Computed values

Q: What does DFT-HSE06 give for Sc3CoAl3Ge2 [P-62m, #189] ((10-10) in-plane biaxial strain of +1%)?
A: The calculated electronic band gap is 0.00 eV.